MACE-MPA-0 (machine-learned potential) gives Ru2Rh4Ni5 intermetallic (P-1) a bulk modulus K of 239 GPa.
PET-OMat-S (machine-learned potential) predicts that the barium nickel silicide BaNiSi (P213) has a bulk modulus K of 59 GPa.
SevenNet-0 (machine-learned potential) predicts that CsHI2 (I4/mcm) has a bulk modulus K of 8 GPa.
Stillinger-Weber (force field) predicts that Hg4SSeTe2 (Ama2) has a bulk modulus K of 49 GPa.
PET-OMat-S (machine-learned potential) predicts that MoFeGa (I4mm) has a bulk modulus K of 182 GPa.
PET-OMat-S (machine-learned potential) gives In3PAs2 (I-4m2) a bulk modulus K of 51 GPa.
DFT (PBEsol) gives Au2ZnSiSe2Te2 (C2) a bulk modulus K of 40 GPa.
DFT (PBEsol) gives Hf3Si2 (P4/mbm) a bulk modulus K of 152 GPa.
SevenNet-l3i5 (machine-learned potential) gives the magnesium mercury selenide Mg3HgSe4 (Pmm2) a bulk modulus K of 43 GPa.
SevenNet-l3i5 (machine-learned potential) predicts that the lithium zinc aluminum selenide LiZn2AlSe4 (I-4) has a bulk modulus K of 47 GPa.
r²SCAN+rVV10 gives TiZrS2Se2 (P-3m1) a bulk modulus K of 37 GPa.
rVV10 gives the hafnium zirconium vanadium sulfide HfZrVS6 (Cm) (FM state) a bulk modulus K of 39 GPa.